First-principles data

1. clean Mo(110) surface, inhibitor layer of pyrrole (bound by pyrrole → C4H4N* + ½ H2), 1.54 nm² cell, 0.7 molecules per nm²: r²SCAN+rVV10 mean length of the C-Mo bonds to the surface 2.36 Å, mean length of the N-Mo bonds to the surface 2.20 Å, mean Bader charge of a molecule's largest adsorbed fragment -0.80 e, change in the cell's dipole moment from the uninhibited surface (positive if its positive end points outward) 0.51 e Å